{"formula": "AgMgPdPt", "sg": "No. 47", "case": "neutral silver on the platinum site (Ag_{Pt}), 32-atom cell, from the pure elements", "xc": "LDA", "remark": "doubtful: it includes the strain energy of another functional's geometry", "formation energy [eV]": 0.14}
{"formula": "GeN2Zr3", "sg": "No. 194", "case": "neutral vacancy on the germanium sublattice (V_{Ge}), 36-atom cell, from the pure elements", "xc": "r²SCAN+SOC", "remark": "doubtful: it includes the strain energy of another functional's geometry", "formation energy [eV]": 2.29}